DFT results

MnTl2Cl4 (P2_1/m)
functional: r2SCAN+U+rVV10
volume: 28.8 Å³ per atom

Cu2O3 (copper(III) oxide) (Fdd2)
functional: HSE06 hybrid DFT
computed band gap: 1.54 eV